Simulation summary

Q: What does HSE06+D3(BJ) give for WV2S4Se2 (space group P3m1)?
A: The mean density of states in a window of roughly ±0.2 eV centred on EF is 0.050 states/eV per atom, the degree of spin polarisation around EF is 19.98 % and the largest on-site spin moment is 1.177 μ_B.

Q: What does revTPSS give for Ca3InNSb2 (space group Immm)?
A: The mean density of states in a window of roughly ±0.2 eV centred on EF is 0.116 states/eV per atom.

Q: What does BEEF-vdW give for the Hf-W compound Hf5W4 (space group I4/mmm, #139)?
A: The mean density of states in a window of roughly ±0.2 eV centred on EF is 1.177 states/eV per atom.

Task: estimate the r2SCAN result for Ca2La2Pd2CuAg (space group Cm, #8) (under 0.5 GPa pressure).
Answer: mean density of states in a window of roughly ±0.2 eV centred on EF 0.665 states/eV per atom